Calculated properties

* amorphous InGaZnO4 of low density (4.75 g/cm³), O atom (neighbours In at 2.07 Å (which has 5 O), In at 2.15 Å (6 O), In at 2.17 Å (4 O), In at 2.27 Å (6 O); 2.79 Å from the defect) at an O vacancy (charge +1; the missing O was bonded to 3 In; nearest metals In at 2.0 Å, In at 2.2 Å, In at 2.3 Å, Ga at 3.3 Å and Ga at 3.7 Å): r2SCAN (remark: not checked against measurements; a learned potential made the glass; this form is never the stable one in HSE06) one-third of the trace of the ¹⁷O hyperfine tensor -84.0 MHz, oxygen-17 principal hyperfine parameter A of smallest magnitude -68.0 MHz, ¹⁷O HFC tensor principal value of intermediate magnitude -68.0 MHz, ¹⁷O hyperfine principal value (largest in magnitude) -115 MHz